Computed values

Within r2SCAN, Ag9Si2O8(NO3) (space group P1) is found to have a calculated smallest direct band-gap energy Eg,dir of 0.68 eV. Within r2SCAN, Hf₂Ti₃N₄(101̄3) surface (space group P3̄m1, No. 164) is found to have a work function Φ of 2.89 eV. The (101) surface of Cd3SiO5 (space group P4/nmm) was studied in r2SCAN, where its electron affinity Eea calculated with a semilocal XC functional equals 4.74 eV and its ionisation potential from a semi-local functional equals 6.30 eV. Within r2SCAN+rVV10, SrCu₂Sn₂(3 1 0) surface (space group C2/m, No. 12) is found to have a surface energy per unit area of 0.85 J m-2. SrPd₂In (space group P6₃/mmc, No. 194) was studied in r2SCAN, where its average volume per atom equals 23.7 Å3/atom. Within r2SCAN, with faces that a learned potential relaxed and DFT didn't, Zr₂O (space group P312, No. 149) is found to have an E_form of a 5 nm particle from MLFF-relaxed slabs not re-relaxed in DFT of -1.702 eV per atom. Within HSE06+D3, chalcopyrite CuBSe₂ is found to have a calculated VBM–CBM gap of 2.27 eV. A neutral Cu vacancy in CsLu3Cu2Te6 (space group C2/m) was studied in r2SCAN+rVV10, where its vacancy-induced Δμ_tot equals 0.00 Bohr magnetons. NaGdCu₆O₈ (space group Pm3̄, No. 200) was studied in r2SCAN+U, where its max. atomic moment equals 6.87 Bohr magnetons, its saturation magnetization equals 0.00 T and its E(lowest non-FM order) − E(FM) equals -63 meV per magnetic atom. Within r2SCAN, a neutral vacant S site (Vac_{S}) in MgCd₃S₄ (space group P4̄3m, No. 215) (μ_S at the S-rich limit) is found to have a formation energy of 3.18 eV. Within r2SCAN, Pd₂ZnSi (space group P2₁, No. 4) is found to have a ΔEf of -0.55 eV per atom. Within DD-r2SCANH, NaNd₅Se₈ (space group I4̄, No. 82) (remark: 4f levels left out) is found to have an energy by which the lowest direct gap exceeds the band gap with the DD-r2SCANH functional of 0.00 eV. NiZnSb₂ (space group P3̄m1, No. 164) was studied in r2SCAN, where its calculated density equals 7.76 g/cm3, its formation energy with respect to competing phases equals 67 meV/atom, its cohesion energy equals 2.93 eV per atom and its DOS at EF equals 0.38 per eV per atom. LaSeS (space group P2₁/c, No. 14) was studied in r2SCAN, where its average volume per atom equals 24.6 Å3/atom. Within r2SCAN, for its lowest face, YZr2Sn (space group Cmcm) is found to have a specific surface energy of 0.80 J m-2 and a Φ of 2.90 eV. Within r2SCAN, AgAl₃As₂Se₂ (space group P4̄m2, No. 115) is found to have an average volume per atom of 23.7 Å3/atom.